The (111) surface of B19 TiPd in Pmma was studied in DFT-r2SCAN, where its surface formation energy equals 1.74 J/m2.

Within DFT-HSE06, CeZrF7 in P21 is found to have a calculated direct band gap of 4.39 eV.

tetralithium diphosphate (Li4P2O7) in P-1, triclinic (gap: G0W0, wavelength: 150, thickness: 500) was studied in r²SCAN with independent particles and G0W0's gap, at 150 nm, where its index of refraction at λ = 150 nm (if hν is below the direct bandgap) equals 1.61 and its double refraction at 150 nm (if that is longer than the direct-gap wavelength) equals 0.014.

Within DFT-r2SCAN, C40 chromium disilicide is found to have a calculated density of 5.17 g/cm^3, a ΔE vs. competing phases of 21 meV per atom and a cohesive energy of the solid of 4.52 eV atom⁻¹. When CrSi2 (P6222) is measured, the density is 4980 kg/m³ (hexagonal).

TiMnFe4 in P-3m1, trigonal was studied in DFT-r2SCAN, where its bulk modulus B equals 122 GPa.

Pd6Zn2B in Fm-3m, cubic was studied in DFT-r2SCAN, where its calculated density equals 10.25 g/cm^3, its ΔE vs. competing phases equals 2 meV per atom, its cohesive energy of the solid equals 4.16 eV atom⁻¹ and its N(E_F) equals 0.26 per eV per atom.

Mn2FeGa3 in Cmce, orthorhombic was studied in DFT-r2SCAN, where its max. atomic moment equals 3.40 Bohr magnetons, its magnetization equals 0.00 T, its absolute DOS spin polarization at E_F equals 0.00 % and its energy change from FM to the most stable non-FM ordering equals -79 meV per magnetic atom.

Within DFT-r2SCAN, Hf3GeC2 in P63/mmc is found to have a calculated density of 11.87 g/cm^3, a ΔE vs. competing phases of -8 meV per atom, a cohesive energy of the solid of 7.35 eV atom⁻¹ and a N(E_F) of 0.25 per eV per atom.

the (011) SrY2Te4 surface in P2/m, monoclinic was studied in r²SCAN+rVV10, where its surface formation energy equals 0.58 J/m2.

Within DFT-r2SCAN, Ga2AlN3 in Cmc21, orthorhombic is found to have an atomic volume of 11.0 Å3/atom.

Within G₀W₀@r²SCAN, before the exciton, RbAlBr6 in P1, triclinic is found to have a one-shot GW bandgap before subtracting the exciton binding energy of 4.67 eV.

Within r²SCAN+U, Li8Mn3Cr(PO4)6 in P1, triclinic is found to have an atomic volume of 11.2 Å3/atom.

Within DFT-HSE06, BaCdPF in P4/nmm, tetragonal is found to have a ΔH_f of -1.95 eV atom⁻¹.

Co2GaSn in Fm-3m, cubic was studied in DFT-r2SCAN, where its calculated density equals 9.50 g/cm^3, its ΔE vs. competing phases equals 155 meV per atom, its cohesive energy of the solid equals 3.83 eV atom⁻¹ and its N(E_F) equals 0.31 per eV per atom.

Within PBEsol+DMFT at 600 K with U = 6.5 eV and a fixed double counting, paramagnetic, YFe2Si2 in I4/mmm, tetragonal (u: 6.5, double counting: fixed, bands: pbesol, kelvin: 600) is found to have an E_g (DMFT, paramagnetic) of 0.0 eV, a DFT+DMFT mass enhancement factor of 1.42, a DMFT Sommerfeld coefficient per mole of formula units of 14.6 mJ/(mol K²), a maximum single-axis long-lived local moment of the paramagnetic phase from DMFT of 0.37 Bohr magnetons and a largest equal-time local moment ⟨m_z²⟩^(1/2) from dynamical mean-field theory (DMFT) of 1.71 Bohr magnetons.

CuGa3P2Se2 in P-4m2 was studied in the RPA on a reaction (on r²SCAN's orbitals), where its ΔE (RPA) for Se(s) loss equals 1.06 eV per Se atom.

Within DFT-r2SCAN, double perovskite La2MgGeO6 is found to have an atomic volume of 11.7 Å3/atom.

Ga4SbAs3 in P-43m, cubic was studied in DFT-r2SCAN, where its atomic volume equals 24.2 Å3/atom.

Within DFT-r2SCAN, KMo3S3 in P63/m, hexagonal is found to have a calculated E_gap of 0.00 eV.

RbNiCoF6 in Imma, orthorhombic was studied in r²SCAN+U, where its magnetic moment per atom equals 0.22 Bohr magnetons per atom.

Within DFT-r2SCAN, the (10-14) Mn6Fe7 surface in R-3m, rhombohedral is found to have a workfunction of 4.13 eV.

La5Ti2O12 in C2/m, monoclinic was studied in DFT-r2SCAN, where its ΔH_f equals -3.52 eV atom⁻¹.

Within DFT-r2SCAN, GaAlO3 in R32, rhombohedral is found to have a calculated density of 5.30 g/cm^3, a ΔE vs. competing phases of 20 meV per atom and a cohesive energy of the solid of 5.67 eV atom⁻¹.

Within DFT-r2SCAN, IrAu8 in I4/mmm, tetragonal is found to have a G-modulus of 17 GPa and a modulus of elasticity of 51 GPa.